We ran r2SCAN+rVV10 on enol acetylacetone adsorbed on clean Ir(111) (0.98 intact molecules per nm²) and found that its shortest bond from adsorbate O to surface Ir is 2.04 angstrom, its shortest bond from adsorbate C to surface Ir is 2.17 angstrom, its largest change in C-O bond length on adsorption is 0.142 angstrom, its largest Δr(C–C) upon adsorption is 0.061 angstrom and its largest change in O-H bond length on adsorption is -0.026 angstrom.